Calculated properties

DFT (LDA) gives the (110) face of Pd₂Sc₂Ge₃ in #63 (7.8 Å thick) (remark: doubtful: it includes the strain energy of another functional's geometry) a surface energy of 1.5 J/m2.

DFT-PBEsol predicts that the (110) face of AlNiLaMg in #36 (4.0 Å thick) has a surface energy of 1.2 J/m2.